{"formula": "Cd2Mg2S3Se", "sg": "#8", "xc": "DFT (PBEsol)", "elastic Debye temperature [K]": 240.2}
{"formula": "Mg5SrO6", "sg": "#12", "xc": "SevenNet-l3i5+D3(BJ) (machine-learned potential)", "elastic Debye temperature [K]": 688.3}
{"formula": "In2Ba4Te5Se3", "sg": "#1", "xc": "PET-OMAD-S (machine-learned potential)", "elastic Debye temperature [K]": 149.1}
{"formula": "Ca6O5F", "sg": "#12", "xc": "DFT (PBEsol)", "elastic Debye temperature [K]": 628.5}
{"formula": "Au4Rb3CsO4", "sg": "#44", "xc": "hybrid DFT (HSE06)", "elastic Debye temperature [K]": 145.0}
{"formula": "Ag3SeF2", "sg": "Immm", "xc": "DFT (PBEsol)", "elastic Debye temperature [K]": 120.7}
{"formula": "Ga2In2PSb3", "sg": "#38", "xc": "DFT (PBEsol)", "elastic Debye temperature [K]": 231.0}
{"formula": "Cu2NiCo4Ru", "sg": "#71", "xc": "SevenNet-l3i5 (machine-learned potential)", "elastic Debye temperature [K]": 420.8}
{"formula": "Ag2AlF5", "sg": "Immm", "xc": "DFT (PBEsol)", "elastic Debye temperature [K]": 280.2}
{"formula": "AlGaMn4", "sg": "#65", "xc": "DFT (PBEsol)", "elastic Debye temperature [K]": 591.2}
{"formula": "CaP4", "sg": "#14", "xc": "DFT (PBEsol)", "elastic Debye temperature [K]": 357.3}
{"formula": "SnBa2SiS6", "sg": "#5", "xc": "MACE-MPA-0 (machine-learned potential)", "elastic Debye temperature [K]": 182.7}
{"formula": "Al2SbP", "sg": "#115", "xc": "optB88-vdW", "elastic Debye temperature [K]": 370.4}
{"formula": "Ga2PdSrSi", "sg": "#5", "xc": "DFT (r2SCAN)", "elastic Debye temperature [K]": 308.9}
{"formula": "ThNa2K2O4", "sg": "#12", "xc": "DFT (PBEsol)", "elastic Debye temperature [K]": 298.2}
{"formula": "NbTaK2O6", "sg": "#225", "xc": "DFT (LDA)", "elastic Debye temperature [K]": 674.6}